{"formula": "thermal ALD of Rh on Rh(111) from Rh(acac)3, then O3", "case": "doses: 10 Pa for 2 s then 100 Pa for 10 s, with 5 s purges, acac: acetylacetonate", "xc": "a mean-field microkinetic model on r2SCAN+rVV10//rev-vdW-DF2 (worse than guessing on published processes)", "remark": "this model missed its lab check; the model has no sink for the precursor's carbon, so any that stays limits growth; no sign that the precursor is stable; the slab's lower magnetic state isn't used", "upper temperature limit of the ALD window (scanned from 50 to 400 °C) [°C]": 400}
{"formula": "ruthenium thermal ALD on the Ru(10-15) surface by alternating Ru(TMM)(CO)3 and O2 pulses", "case": "doses: 10 Pa for 2 s then 100 Pa for 10 s, with 5 s purges, tmm: trimethylenemethane", "xc": "a mean-field microkinetic model on rev-vdW-DF2 (worse than guessing on published processes)", "remark": "this model missed its lab check; every site acts as a step edge in the model; the precursor already loosens a ligand as it lands; the model has no sink for the precursor's carbon, so any that stays limits growth; no sign that the precursor is stable; saturation is unsure, as dense layers rebuild the surface; rests on which adsorbates are assumed to crowd each other; the precursor may go on decomposing, so the real window may end far lower; the film may be impure", "upper temperature limit of the ALD window (scanned from 50 to 400 °C) [°C]": 400}